Within RPBE, a Si dangling bond (backed by three Si, a centre of the Pb family) near the interface of HfO2/SiO2 stack on Si(110) (0.9 Å into the Si from interface 1, the upper (110) face of Si against SiO2, total charge 0, reaction: Si• + H2 → Si-H + H) (remark: one path at one site in one model; the released atom ends up bonded, not free; the same calculation in HSE06 missed its lab check) is found to have a forward energy barrier of 1.45 eV, a backward barrier of 1.10 eV and a ΔE = E_final − E_initial of 0.35 eV. the reaction Pt(CH3)2(CO)2(g) + SiH4(g) → PtSi(s) + 2 CO(g) + 2 H2(g) + 2 CH3(g) was studied in ωB97M(2) with measured sublimation enthalpies and rev-vdW-DF2's formation energy of the solid (remark: the same calculation in ωB97M-V missed its lab check), where its reaction enthalpy ΔH at T = 298 K equals 1.86 eV. the gas-phase dissociation BH3(OMe2)⁺ → BH3 + Me2O⁺ was studied in ωB97M-V//ωB97X-D3(BJ) (remark: not checked against measurements), where its E_diss at 0 K equals 1.60 eV. Within harmonic transition-state theory on optB88-vdW//rev-vdW-DF2, the reaction CH3CH2OH* + Cl* → CH3CH2O* + HCl* on the Co(0001) surface (remark: the same calculation in rev-vdW-DF2 missed its lab check on barriers) is found to have a log10 of the forward rate coefficient in s⁻¹ per surface site at 200 °C, for unit coverages of the reactants of 2.5, a log10 of the forward rate coefficient in s⁻¹ per surface site at 300 °C, for unit coverages of the reactants of 4.3, a log10 of the forward rate coefficient in s⁻¹ per surface site at 400 °C, for unit coverages of the reactants of 5.6 and a log10 of the backward rate constant in site⁻¹ s⁻¹ at 300 °C and unit coverages of 10.7. The reaction AsH3(g) → AsH2* + H* (dissociative adsorption) at the two atoms of one dimer (bare Si and bare Si) on bare silicon (001) wafer surface, 2×1 reconstructed (in-plane supercell area 2.36 nm²) was studied in HSE06-D3(BJ)//r2SCAN+rVV10 (remark: r2SCAN+rVV10 missed its lab check on barriers), where its surface reaction barrier from the adsorbed reactant, E_act equals 0.65 eV, its relative energy of the transition state (zero = separated reactants) equals -0.55 eV and its reverse activation barrier Ea(rev) equals 2.05 eV. the reaction cyclo[CCHCHCHCH]* → cyclo[CCCHCHCH]* + H* on Ni/Si-terminated NiSi(111) precovered with 13.0 Si per nm² (slab cell with a surface area of 1.16 nm²) was studied in rev-vdW-DF2 (remark: not checked against measurements), where its surface reaction energy ΔE, each adsorbate in its own cell equals -0.47 eV. Within r2SCAN+rVV10//rev-vdW-DF2, the dissociation AlH2(Me-amd)* → AlH2* + Me-amd* on the Al/Ir-terminated IrAl(110) surface (Me-amd: N,N'-dimethylacetamidinate) (remark: the same calculation in rev-vdW-DF2 missed its lab check; a bond is so stretched that an adsorbate may be little more than its pieces; the barrier may be far too high, as the path may not begin at the reactant's lowest pose; DFT didn't follow the whole path) is found to have a forward activation barrier from the adsorbed reactant of 2.01 eV. PdSn3Sr [I4mm, no. 107] (r2SCAN lattice parameters and atomic positions) was studied in HSE06 + Boltzmann transport with a constant mean free path (remark: the same calculation in r2SCAN missed its lab check; a component's sign depends on the scattering that is assumed), where its ordinary Hall coefficient R0 at 295 K in a weak field parallel to a (negative for electron-like carriers) equals -1.15 ×10⁻¹⁰ m³/C, its low-field ordinary Hall coeff. (295 K, B ∥ c, n-type negative) equals 4.70 ×10⁻¹⁰ m³/C and its ordinary Hall effect (OHE) coefficient averaged over orientations at 295 K (weak field, negative for electrons) equals 0.798 ×10⁻¹⁰ m³/C. H2 adsorbed on AlN(0001), with NH2 on three in four of the top Al atoms and NH3 on the rest, carrying the product of Mo(CO)6 → Mo(CO)5* + CO (10 Pa gas pressure, 1.00 nm² cell) was studied in transition-state theory on optB88-vdW//r2SCAN+rVV10 (remark: not checked against measurements; the polar slab has an unscreened field), where its lg θeq for molecular adsorption at 250 °C, with no reactions considered equals -6.4. O interstitial in an amorphous SiO2 stack between TaN(001) electrodes with 4.0 nm⁻² excess O (2.1 angstrom from the electrode's outer atomic plane at interface no. 2, 8.0×10¹³ per square centimetre) was studied in PBEsol (remark: one site in one model; only its sign was checked against measurements), where its Δφbn (positive if EWF rises) equals 0.19 eV. CH2CH(a) → CH2C(a) + H(a) on CoAl(110)-Al/Co was studied in optB88-vdW//rev-vdW-DF2 (remark: the same calculation in rev-vdW-DF2 missed its lab check), where its forward activation barrier from the adsorbed reactant equals 0.39 eV. Within DLPNO-CCSD(T)/CBS//B3LYP-D4 plus ωB97M-V/SMD solvation, the aqueous cleavage of the Si-N bond of Si(NH2)F2-NH2 (a cluster model of silicon nitride) by water (3 further explicit waters, in pure water, associative path) (remark: this method missed its lab check) is found to have a Gibbs free energy of the reactant complex relative to the separated reactants at 25 °C of 24.1 kJ/mol, a relative free energy ΔG of the adduct IM1 at 25 °C (separated reactants taken as zero) of 39.3 kJ/mol, a ΔG(separated reactants → adduct Int2) at 25 °C of 49.7 kJ/mol, a Gibbs energy ΔG at 25 °C of the third intermediate (an adduct) referenced to infinitely separated reactants of -29.0 kJ/mol, a Gibbs free energy of the fourth transition state (Si-N bond cleavage) relative to the separated reactants at 25 °C of -7.0 kJ/mol and a product-complex free energy at 25 °C, referenced to the free reactants of -73.2 kJ/mol. Trimethylgallium adsorbed on TiN(100) (clean surface) (in-plane cell area 1.16 nm²) was studied in r2SCAN+rVV10, where its shortest distance from the molecule's Ga to the surface's N equals 2.07 Å, its shortest distance from the molecule's C to the surface's Ti equals 2.66 Å, its maximum adsorption-induced Ga–C bond stretching in the molecule equals 3 % and its Q_Bader(adsorbate) equals -0.15 e. NH2CH2CH2NH(a) → NH2CH2CH2N(a) + H(a) on NiAl(110)-Al/Ni was studied in rev-vdW-DF2 (remark: not checked against measurements), where its surface reaction energy ΔE, each adsorbate in its own cell equals -0.23 eV. Within r2SCAN+rVV10, an adatom of Bi on free-standing monolayer 2H-MoS2 (remark: such values missed their lab check) is found to have an E(1+/0) - E_VBM of 0.66 eV, an E_CBM - E(1+/0) of 1.11 eV and a charge-state transition energy E(+1/0) on the absolute vacuum scale of -5.50 eV. Within LDA on r2SCAN+rVV10 geometries, Al_Zn substitutional defect at the 180° DW on (10-10) in wz-ZnO (IDB* zigzag inversion boundary, net charge +1 on the defect, defect density on the wall 1 per 101 Å²) (remark: not checked against measurements; uncorrected for its images' field, which can attract the wall) is found to have a binding energy of the defect to the domain wall, positive for attraction of 0.118 eV and an absolute difference in defect energy between the two domains of 0.000 eV. the reaction Ru(cymene)* → Ru(cyclo[C(CH(CH3)2)CHCHC(CH2)CHCH])* + H* on Ru(0001) (cymene: p-cymene) was studied in rev-vdW-DF2 (remark: this method puts whole depositions too far uphill), where its surface reaction energy ΔE, each adsorbate in its own cell equals -0.49 eV. Within HISS, amorphous indium zinc oxide (In:Zn = 1:5) with self-trapped holes forming a peroxide defect of charge +2 (within a few angstroms of a valence-band-edge oxygen atom, originally with zinc neighbors at 1.94, 1.99, 2.03 and 2.06 Å) (remark: a learned potential made the glass; not checked against measurements, and a related check on crystals missed; one site in one model; includes a lasting rearrangement of the glass) is found to have an E_CBM - E(2+/0) of 2.03 eV and an E(2+/0) - E_VBM of 1.05 eV. The reaction Ru(tmm)(CO)3 → Ru(tmm)(CO)2* + CO (Ru(tmm)(CO)3 = tricarbonyl(trimethylenemethane)ruthenium) at a full inhibitor layer of acetic acid (bound by AcOH + OH* → C2H3O2* + H2O; 3.4 per nm²), less one molecule per cell, on amorphous SiO2 film surface with an areal OH density of 4.1/nm² (10 Pa gas pressure, 1.45 nm² cell) was studied in transition-state theory on optB88-vdW//r2SCAN+rVV10 (remark: not checked against measurements; one patch of a glass that a learned potential made; the slab has a lower form; with estimated vibrations), where its log10 of the net turnover frequency in s⁻¹ at 150 °C, neglecting competing reactions equals -13.0, its log10 of the net turnover frequency in s⁻¹ at 250 °C, neglecting competing reactions equals -10.8 and its log10 of the net turnover frequency in s⁻¹ at 350 °C, neglecting competing reactions equals -9.3. Within r2SCAN+rVV10, the reaction Zr* + 4 F* + 3 SiH4(g) → Zr vacancy + ZrH3F(g) + 3 SiH3F(g) at a top Zr atom (originally bonded to already come out onto the surface, 6.4 Å from its site, and has 6 F) on fluorinated m-ZrO2(-111), F areal density 18.0 × 10¹⁴ cm⁻² (reconstructed surface, 1.33 nm² cell) (remark: this method missed its lab check on which materials etch; the surface has many rebuilt forms, and lower ones may exist; the surface is metastable, as it has a lower form) is found to have a ΔE_rxn per atom removed (overall reaction) of 6.16 eV. Within r²SCAN, an O atom (bonded to 2 Ga and 1 Zn; 3.71 Å from the defect) at an O vacancy holding one H (charge -1; as H on metal; the missing O was bonded to 1 In, 1 Ga and 1 Zn; nearest metals Ga at 1.9 Å, Zn at 1.9 Å, In at 2.2 Å, In at 3.5 Å and Ga at 3.5 Å) in amorphous In-Ga-Zn oxide (In:Ga:Zn = 2:1:2) (remark: such values missed their lab check; a learned potential made the glass; it may ionize in a larger cell; metals trap two of the electrons, and in HSE06 such forms are almost never as stable as charge +1) is found to have a nuclear quadrupole coupling constant C_Q of ¹⁷O of 4.14 MHz and an EFG asymmetry parameter η of 0.20. Within DD-r2SCAN, Rh replacing Al (Rh_Al) in alpha-aluminum oxide [R-3c, no. 167] (total spin moment of 1 μB in the -3 charge state and 0 μB in the -4 charge state) (remark: one charge is never the lowest (negative U); an unsure charge correction) is found to have a mass-weighted structural difference ΔQ = (Σ mi ΔR_i²)^½ between charge states -3 and -4 of 5.02 amu^½ Å and a maximum atomic displacement between charge states -3 and -4 of 0.43 Å. wurtzite AlN in which Ti replaces 8.33% of the cations and C replaces 8.33% of the anions (zero stress, one Al44Ti4C4N44 special quasirandom structure (SQS)) was studied in r2SCAN+rVV10 (remark: this method missed its lab check), where its thickness-mode electromechanical coupling coefficient kt² equals 9.0 %. An O atom (bonded to 2 Ga and 2 Zn at 1.90 to 2.26 Å) in a-InGaZnO4 cooled at a rate of 270 × 10¹² K/s (pristine structure from quench run 3) was studied in LAK on r2SCAN geometries (remark: such values missed their lab check; a learned potential made the glass), where its nuclear quadrupole coupling constant C_Q of ¹⁷O equals 4.21 MHz.